Simulation summary

hcp Pd in P6_3/mmc, No. 194 by LDA (remark: without LO-TO splitting) => highest zone-center phonon frequency 232 cm⁻¹
Al2BaSe2Te2 in Cccm, No. 66, ε_[100] = +2%, uniaxial by PBEsol => energy relative to the unstrained cell 2.426 meV/atom, uniaxial stress, positive in tension 1.247 GPa